Computed values

When Rh incorporated on the Mg sublattice (RhMg) in cubic ordered Mg<sub>0.125</sub>Zn<sub>0.875</sub>Se (space group #216) (an ordered alloy) is calculated with r2SCAN with HSE06 band edges (remark: less sure for a partly filled d or f shell; a charge may not be stable; the host's gap may be too narrow), the transition level above valence band (+2/+1) is 0.18 eV and the transition level below conduction band (+2/+1) is 2.32 eV.
We ran harmonic transition-state theory on rev-vdW-DF2 on the C54-TiSi<sub>2</sub>(111) surface step SiH<sub>3</sub>Cl(a) → SiH<sub>3</sub>(a) + Cl(a) (Si-terminated, 4.4 CH<sub>3</sub>CH(CH<sub>3</sub>)O/nm² preadsorbed) (1.36 nm² cell) (remark: this method missed its lab check on clean surfaces' barriers; the surface itself rearranges; the layer rearranges into a lower form than its reference; an adsorbed state may be short-lived; the layer has a lower arrangement that the search missed; the saddle has no imaginary mode on a rigid slab; counts from the reactant's rearranged layer; the top may be too high, as its layer is in a higher form than the reactant's; the search may have missed a lower arrangement of the layer; further bonds break past the saddle) and found that its log10 of the forward rate constant in s⁻¹ (200 °C) is 1.5, its log10 of the forward rate constant in s⁻¹ (300 °C) is 2.9 and its log10 of the forward rate constant in s⁻¹ (400 °C) is 3.9.